Calculated properties

With r2SCAN on HSE06 geometries, we obtain for a gold substitutional on gallium (AuGa) in zincblende GaP (F-43m) (charge +1, spin 3/2, about Td symmetry, nucleus: Au with 4 P at 2.42 Å, part of the defect and with the most spin) (remark: transition-metal guests' couplings missed their lab check; the ground state is unsure; the orbital term is left out, and may be large) an isotropic ¹⁹⁷Au hyperfine coupling a of -45.6 MHz and an axial ¹⁹⁷Au hyperfine coupling b (A∥ = a + 2b) of 0.00 MHz.
Calculations on a gold substitutional on aluminum (AuAl) in α-Al2O3 (charge +1, spin 1/2, about C1 symmetry, nucleus: Au with 6 O at 1.97 to 2.16 Å, part of the defect and with the most spin) with HSE06 (remark: transition-metal guests' couplings missed their lab check; the orbital term is left out, and may be large) yield an isotropic ¹⁹⁷Au hyperfine coupling a of -106 MHz and an axial ¹⁹⁷Au hyperfine coupling b (A∥ = a + 2b) of 19.3 MHz.